K2V3O8 (P4bm); HSE06, on the structure from r²SCAN, of the electrons alone, at long wavelengths; refractive index 1.780; birefringence 0.223
Ca3Sn2O7 (Cmc2_1); r²SCAN, of the electrons alone, at long wavelengths; refractive index 1.933; birefringence 0.017
olivine-type Cd2GeO4 (Pnma); HSEsol, of the electrons alone, at long wavelengths; refractive index 1.899; birefringence 0.067
BaBi2O4 (C2/m); r²SCAN, of the electrons alone, at long wavelengths; refractive index 2.166; birefringence 0.216
ZrSi2O6 (C2/c); r²SCAN, of the electrons alone, at long wavelengths; refractive index 1.729; birefringence 0.058
MnGa2O4 (Fd-3m); HSE06, of the electrons alone, at long wavelengths; refractive index 1.930; birefringence 0.000
MgO2 (Pa-3); r²SCAN, of the electrons alone, at long wavelengths; refractive index 1.688; birefringence 0.000
NiSnO3 (R-3); HSE06, of the electrons alone, at long wavelengths; refractive index 2.042; birefringence 0.033
Ga2SnO4 (Ama2); r²SCAN, of the electrons alone, at long wavelengths; refractive index 1.981; birefringence 0.081
olivine Mn2GeO4; HSE06, on the structure from r²SCAN+U, of the electrons alone, at long wavelengths; refractive index 1.876; birefringence 0.082; vs lab value: Mn2GeO4 (high-pressure form, orthorhombic, Pbam): refractive index = 2.04 (mean index)
warwickite MgGaO(BO3); HSE06, of the electrons alone, at long wavelengths; refractive index 1.751; birefringence 0.039
BiTaO4 (P-1); r²SCAN, of the electrons alone, at long wavelengths; refractive index 2.368; birefringence 0.110
YBiO3 (R3c); HSE06, of the electrons alone, at long wavelengths; refractive index 2.069; birefringence 0.025
Ba3V4O13 (C2/c); r²SCAN, of the electrons alone, at long wavelengths; refractive index 1.822; birefringence 0.054
Cs3Sr2F7 (I4/mmm); r²SCAN, of the electrons alone, at long wavelengths; refractive index 1.470; birefringence 0.008
NaBa4B3N6 (Im-3m); r²SCAN, of the electrons alone, at long wavelengths; refractive index 2.010; birefringence 0.000
PbNiIO6 (P312); HSE06, of the electrons alone, at long wavelengths; refractive index 2.190; birefringence 0.172
BiScO3 (R3c); r²SCAN, of the electrons alone, at long wavelengths; refractive index 2.331; birefringence 0.070
Gd2ZrO5 (Cmcm); HSE06, of the electrons alone, at long wavelengths; refractive index 1.886; birefringence 0.046
CaHo2O4 (Fd-3m); HSE06, of the electrons alone, at long wavelengths; refractive index 1.818; birefringence 0.000
Ba3MgTaNbO9 (P3m1); r²SCAN, of the electrons alone, at long wavelengths; refractive index 2.090; birefringence 0.029
Bi2Si2O7 (C2/m); r²SCAN, of the electrons alone, at long wavelengths; refractive index 1.994; birefringence 0.144
YVO4 (I41/amd); r²SCAN, of the electrons alone, at long wavelengths; refractive index 1.991; birefringence 0.189; vs lab value: refractive index = 1.98 (zircon type, at 589 nm, synthetic), size of the birefringence = 0.2225 (single crystal, at 633 nm, 298 K)
Ga2Si2O7 (P2_1/c); r²SCAN, of the electrons alone, at long wavelengths; refractive index 1.742; birefringence 0.033
ordered Zr0.75Ti0.25O2 (I-42m); r²SCAN, of the electrons alone, at long wavelengths; refractive index 2.292; birefringence 0.142
clinoenstatite (MgSiO3) (P2_1/c); r²SCAN, of the electrons alone, at long wavelengths; refractive index 1.654; birefringence 0.010; vs lab value: refractive index = 1.66 (clinoenstatite, at 589 nm), size of the birefringence = 0.009 (clinoenstatite, single crystal, at 589 nm)
NbVO5 (Pnma); r²SCAN, of the electrons alone, at long wavelengths; refractive index 2.197; birefringence 0.042
Ba3Sc4O9 (R-3m); r²SCAN, of the electrons alone, at long wavelengths; refractive index 2.081; birefringence 0.059
Sr4Al6O12Se (I-43m); HSE06, of the electrons alone, at long wavelengths; refractive index 1.635; birefringence 0.000
MnZr15O32 (P1); HSE06, on the structure from r²SCAN, of the electrons alone, at long wavelengths; refractive index 2.229; birefringence 0.066
MnSc2O4 (Fd-3m); HSE06, on the structure from r²SCAN+U, of the electrons alone, at long wavelengths; refractive index 1.958; birefringence 0.000
SrRhTeO6 (P312); HSE06, on the structure from r²SCAN, of the electrons alone, at long wavelengths; refractive index 2.025; birefringence 0.414